spinel CdIn2Se4 (Fd-3m); r2SCAN; high-frequency dielectric constant ε∞ (r2SCAN) 8.01